ωB97X-D3(BJ) gives the transition state (TS) of MoCl5(g) + cyclo[OSiH2OSiH2OSiH2](g) → Mo(OSiH2OSiH2OSiH2Cl)Cl4(g) (doublet path; second reactant: a molecular model of a siloxane ring of three Si; surface modeled: silica) a Si-Cl distance (forming bond) of 2.29 Å and a Si-Cl Mayer bond order (forming bond) of 0.68.

ωB97X-D3(BJ) gives the gas-phase oxidative addition Rh(C2H4)(acac) + SiH2Cl2 → Rh(SiH2Cl)(C2H4)(acac)Cl (acac: acetylacetonate) (remark: the bond is only partly broken in the product) a Si-Cl distance (broken bond, in the product) of 2.51 Å, a Si-Cl Mayer bond order (broken bond, in the product) of 0.39, a Rh-Si distance (new bond in the product) of 2.28 Å, a Rh-Si Mayer bond order (new bond in the product) of 0.87, a Rh-Cl distance (new bond in the product) of 2.32 Å and a Rh-Cl Mayer bond order (new bond in the product) of 0.76.

PBE0-D3(BJ) gives gaseous SiClI3 a Si-Cl distance of 2.04 Å and a Si-I distance of 2.42 Å.

B3LYP-D4/C-PCM gives the second transition state in the aqueous cleavage of the Si-Cl bond of SiCl2(OH)-Cl by acid hydrolysis with H3O⁺ (3 further explicit waters, etchant at 1 mol/L, associative path; at this point: H transfer) a Si-Cl distance (bond to the leaving group) of 2.109 Å and a magnitude of the imaginary frequency of 451 cm-1.

ωB97X-D3(BJ) predicts that the TS for the homogeneous vapor-phase exchange of ligands that converts InCl3 and Si2H6 into InHCl2 and SiH3SiH2Cl (singlet PES) has a Si-Cl distance (forming bond) of 2.43 Å and a Si-Cl Mayer bond order (forming bond) of 0.58.

ωB97X-D3(BJ) predicts that the gas-phase silylation TS for SiCl(CH3)3 + SiH4 → CH3Si(CH3)2SiH3 + HCl (singlet PES) has a Si-Cl distance (breaking bond) of 2.90 Å, a Si-Cl Mayer bond order (breaking bond) of 0.27, a H-Si distance (breaking bond) of 1.65 Å, a H-Si Mayer bond order (breaking bond) of 0.42, a Si-Si distance (forming bond) of 2.65 Å and a Si-Si Mayer bond order (forming bond) of 0.44.

ωB97X-D3(BJ) predicts that gaseous SiCl2(NEtMe)⁺ (singlet, cation of: dichloro(ethylmethylamido)silicon) has a Si-Cl distance (center to ligand) of 1.960 Å, a Si-N distance of 1.631 Å, a Cl-Si-Cl angle of 118 degrees and a Cl-Si-N angle of 121 degrees.

ωB97X-D3(BJ) gives SiCl4 + SiH3N(CH3)2 → SiCl3N(CH3)2 + SiH3Cl (gas-phase ligand exchange) a Si-Cl distance (reacting bond in the first reactant) of 2.02 Å, a Si-Cl Mayer bond order (reacting bond in the first reactant) of 1.25, a Hirshfeld charge on the Si in the first reactant of 0.34 e, a Si-N distance (reacting bond in the second reactant) of 1.72 Å, a Si-N Mayer bond order (reacting bond in the second reactant) of 1.11 and a Hirshfeld charge on the Si in the second reactant of 0.34 e.

ωB97X-D3(BJ) gives the TS for the homogeneous vapor-phase exchange of ligands that converts SiCl4 and Si2H6 into SiHCl3 and SiH3SiH2Cl (singlet PES) a Si-Cl distance (breaking bond) of 2.18 Å, a Si-Cl Mayer bond order (breaking bond) of 0.82, a Si-H distance (breaking bond) of 1.68 Å, a Si-H Mayer bond order (breaking bond) of 0.43, a Si-H distance (forming bond) of 1.62 Å and a Si-H Mayer bond order (forming bond) of 0.50.

ωB97X-D3(BJ) gives the transition state for SiCl(CH3)3 + Si(NH2)4 → Si(CH3)3(NH2) + SiCl(NH2)3 in the gas phase (singlet path, step 2 of 2; second reactant: a molecular model of an amino group; surface modeled: silicon nitride) a Si-Cl distance (bond that the reaction forms) of 2.26 Å and a Si-Cl Mayer bond order (bond that the reaction forms) of 0.84.

ωB97X-D3(BJ) predicts that the transition state of the gas-phase reaction SiCl(CH3)3 + SiF(OSiH3)3 → SiF(CH3)3 + SiCl(OSiH3)3 (singlet path; second reactant: a molecular model of a fluoride; surface modeled: silica) has a Si-Cl distance (forming bond) of 2.79 Å and a Si-Cl Mayer bond order (forming bond) of 0.27.

ωB97X-D3(BJ) gives the TS for the homogeneous vapor-phase exchange of ligands that converts SnCl4 and Si2H6 into SnHCl3 and SiH3SiH2Cl (singlet PES) a Si-Cl distance (forming bond) of 2.43 Å and a Si-Cl Mayer bond order (forming bond) of 0.55.